Calculated properties

[PET-OMat-S (machine-learned potential)] Ga2PtRu [P4/mmm, tetragonal]: modulus of rigidity (Hill average) = 60.07 GPa, Hill Young's modulus EH = 162.4 GPa, elastic stiffness coefficient c11 = 256.1 GPa, elastic stiffness coefficient c12 = 161.0 GPa, elastic stiffness coefficient c13 = 126.4 GPa, elastic stiffness coefficient c33 = 301.4 GPa
[SevenNet-l3i5+D3(BJ) (machine-learned potential)] InBiSe2Te [R3m, rhombohedral]: mean atomic volume = 28 Å³/atom